DFT results

Cr2Rb3Cl9 [P63/mmc], Re_Cr center, 1-in-4 replacement by HSE06 => theoretical occupied-unoccupied gap 1.444 eV, total spin magnetic moment of the cell 11 μ_B, highest spin moment of any atom 2.943 μ_B
InScN2 [Pmmn] by PBEsol => lattice constant a 3.246 angstrom, unit-cell edge length b 4.573 angstrom, unit-cell edge length c 6.409 angstrom, ρ_calc 6.557 g/cc, average nearest-neighbour interatomic distance 2.241 angstrom, average distance between In and its 6 nearest neighbours 2.313 angstrom
monoclinic ZrO2 [P21/c] by PBE (remark: doubtful: it includes the strain energy of another functional's geometry) => enthalpy of formation -3.45 eV per atom [observed: formation enthalpy = -1100.6 kJ/mol, or -3.8023 eV/atom (baddeleyite)]
(100) ZrCo2Si2 surface [I4/mmm], 3.7 Å thin film by PBE => workfunction 4.33 eV